DFT results

HSE06+D3 gives LiMgBN2 (P4/nmm) a theoretical energy band gap of 2.87 eV.
r2SCAN+rVV10 gives the (10-13) face of Ce1 H1 P1 (#194) (remark: may be polar) a surface energy per unit area of 1.44 J/m².
r2SCAN predicts that B2 O10 Rb2 Si3 (#43) has a V/N of 13.0 A^3/atom.
r2SCAN gives BaBe2N2 (I4/mcm) a heat of formation of -1.15 eV atom⁻¹.
r2SCAN with independent particles and HSE06's gap, at long wavelengths gives F3 Tl1 Zn1 (#221) (gap: HSE06, wavelength: 589, thickness: 500) a n(0) (IPA) of 1.82 and an independent-particle birefringence Δn in the long-wavelength limit of 0.000.
PBE predicts that the (0001) surface of NbRh3 (P63/mmc) has a surface energy per unit area of 2.31 J/m².
RPBE predicts that the (112) surface of LaNiGaGe2 (I4mm) has a RPBE ΔE_ads(*H) of -0.02 eV.
r2SCAN predicts that Mg1 Pt2 (#62) has a magnetic moment per atom of 0.00 Bohr magnetons per atom.